Simulation summary

At the r²SCAN level, TiMoC2 (space group P63/mmc) shows a shear modulus of 219.6 GPa and a Young's modulus of 535 GPa.

At the r²SCAN+rVV10 level, strontium digermanide (space group P$\bar{3}$m1) shows a shear modulus of 34 GPa and a Young's modulus of 85 GPa.

According to r²SCAN, Co3Mo8N12 (space group P-31m) has a shear modulus of 174 GPa and a Young's modulus of 436 GPa.

At the r²SCAN level, LuMn4Si2 (space group P42/mnm) shows a shear modulus of 63 GPa and a Young's modulus of 148 GPa.